FeCoNi (#156) | EAM (force field) | wavenumber of the lowest-lying optical phonon at the Brillouin zone centre (negative if imaginary): 101.7 1/cm
tetragonal BaTiO3, under biaxial strain of -3% in the (100) plane | rigid-ion Morse (force field) (remark: doubtful) | wavenumber of the lowest-lying optical phonon at the Brillouin zone centre (negative if imaginary): 191.2 1/cm
MnFe2Ni9 (#164) | PET-OMat-S (machine-learned potential) | wavenumber of the lowest-lying optical phonon at the Brillouin zone centre (negative if imaginary): 122.8 1/cm
B3AlP3Sb (#38) | PET-MAD-S 1.6 (machine-learned potential) | wavenumber of the lowest-lying optical phonon at the Brillouin zone centre (negative if imaginary): 77.50 1/cm